DFT results

compound, symmetry, system, theory, remark, barrier to splitting gaseous H2S in r2SCAN [eV]
TiNi₂Si (101), Pnma, -, r²SCAN, "on (101), with the saddle 0.86 eV below the gas", 0.00
half-Heusler BiPdSc (100), -, -, r²SCAN, on (100), 0.00
SrPd2Ga3, P6/mmm, (10-10) surface, r²SCAN, "on the SrGa side of (10−10), with the saddle 0.57 eV below the gas", 0.00
NbWNi6, Pmm2, (100) surface, "the study of a molecule's splitting in DFT (r2SCAN, on a path from the gas that only a learned potential relaxed)", on the WNi3 side of (100), 0.00
half-Heusler YPdBi, F-43m, (100) surface, r²SCAN, on (100), 0.00
Pt₉TaHo₂ (113), P4/mmm, -, r²SCAN, on (113), 0.00
InPd₇ (111), Fm-3m, -, r²SCAN, "on the Pd side of (111), with the saddle 0.72 eV below the gas", 0.00
Pd₅Mn₃ (221), Cmmm, -, r²SCAN, "on (221), with the saddle 0.37 eV below the gas", 0.00
Pd₂TmSi (101), Pnma, -, "the study of a molecule's splitting in DFT (r2SCAN, on a path from the gas that only a learned potential relaxed)", on (101), 0.00
Al₃Pt₂ (01-11), P-3m1, -, r²SCAN, "on (01−11), with the saddle 0.38 eV below the gas", 0.00
Pt₄Fe (121), I4/m, -, r²SCAN, on (121), 0.00
Pd₄Hf₃P₃ (001), Pnma, -, r²SCAN, "on (001), with the saddle 0.95 eV below the gas", 0.00
FePd4, I4/m, (121) surface, r²SCAN, "on (121), with the saddle 0.52 eV below the gas", 0.00
W2Ni3Si, P63/mmc, (11-22) surface, r²SCAN, "on (11−22), with the saddle 1.04 eV below the gas", 0.00
SrSc2Pt3, Pnma, (102) surface, "the study of a molecule's splitting in DFT (r2SCAN, on a path from the gas that only a learned potential relaxed)", on (102), 0.00
Zn₃Ni₄Mn (101), I4/mmm, -, r²SCAN, "on the MnNi2Zn side of (101), with the saddle 0.45 eV below the gas", 0.00